Computed values

Task: estimate the MACE-MPA-0 (machine-learned potential) result for trigonal ScY₂LuO₆ [P3m1, No. 156].
Answer: formation energy -3.6 eV per atom

Task: estimate the PBEsol+D3(BJ) result for NaBaAs [F-43m].
Answer: formation energy -0.8 eV per atom

Q: What does r²SCAN+SOC give for orthorhombic W₃Rh₅ [Amm2, No. 38] (remark: doubtful: it includes the strain energy of another functional's geometry)?
A: The formation energy is -0.2 eV per atom.

Task: estimate the optB88-vdW result for orthorhombic ordered CdSe₀.₂₅Te₀.₇₅ [Amm2, No. 38] (remark: doubtful: it includes the strain energy of another functional's geometry).
Answer: formation energy -0.4 eV per atom

Q: What does DFT (r2SCAN) give for orthorhombic TiNiAl₄ [Amm2, No. 38]?
A: The formation energy is -0.4 eV per atom.

Q: What does SevenNet-l3i5+D3(BJ) (machine-learned potential) give for rhombohedral Li₂TaBiO₆ [R3, No. 146]?
A: The formation energy is -2.0 eV per atom.

Q: What does DFT (r2SCAN) give for tetragonal VW₂MoSi₈ [P4/mmm, No. 123]?
A: The formation energy is -0.4 eV per atom.

Q: What does PBEsol+D3 give for monoclinic RbLiMgO₂ [C2/m, No. 12] (remark: doubtful: it includes the strain energy of another functional's geometry)?
A: The formation energy is -2.1 eV per atom.

Q: What does PET-OMat-S (machine-learned potential) give for Sn4GeSi3 [R3m]?
A: The formation energy is 0.2 eV per atom.

Task: estimate the DFT (LDA) result for rhombohedral Pb₃CdSTe₃ [R3m, No. 160].
Answer: formation energy -0.4 eV per atom

Q: What does DFT (r2SCAN) give for tetragonal In₂GaAl₂Sb₅ [I4̄m2, No. 119]?
A: The formation energy is -0.2 eV per atom.

Task: estimate the MS1 result for ScHfN [P-6m2].
Answer: formation energy -1.2 eV per atom